Computed values

AsClNaTi (11-20) surface (space group R3m), 5.2 Å slab
functional: PET-MAD-S 1.6 (machine-learned potential)
surface formation energy: 0.37 J/m^2

CoGeNiSi (100) surface (space group P2_1), 9.1 Å slab
functional: MACE-MPA-0 (machine-learned potential)
surface formation energy: 1.02 J/m^2

AlN4ScY2 (11-20) surface (space group R-3m), 4.9 Å slab
functional: SevenNet-0 (machine-learned potential)
surface formation energy: 2.11 J/m^2

B2 AlCo (110) surface (space group Pm-3m), 8.0 Å slab
functional: r2SCAN
remark: doubtful: it includes the strain energy of another functional's geometry
surface formation energy: 2.45 J/m^2

RuW (11-20) surface (space group R-3m), 5.5 Å slab
functional: PBEsol
surface formation energy: 3.08 J/m^2

gray antimony (Sb), (10-11) face, 7.2 Å slab
functional: PBE+D3(BJ)
surface formation energy: 0.46 J/m^2

B-O5Ta2 (001) surface, 13.4 Å slab
functional: PBEsol
surface formation energy: 1.69 J/m^2

Hf4CN (space group Cmmm), (100) surface, 3.8 Å film
functional: PBE
surface formation energy: 2.34 J/m^2

rock-salt CHf (110) surface, 9.9 Å slab
functional: WC
remark: doubtful: it includes the strain energy of another functional's geometry
surface formation energy: 3.83 J/m^2
measured: CHf (phase not stated): mean surface energy 2.13 J/m² (1723 K, multiphase equilibrium)

W3Re (space group Immm), (010) surface, 4.4 Å film
functional: r2SCAN
surface formation energy: 3.10 J/m^2

HfCoNiSi2 (space group I-4m2), (100) surface, 5.5 Å film
functional: PBEsol
surface formation energy: 2.64 J/m^2

BrHOPb (100) surface (space group Pnma), 10.9 Å slab
functional: optB86b-vdW
remark: doubtful: it includes the strain energy of another functional's geometry
surface formation energy: 0.49 J/m^2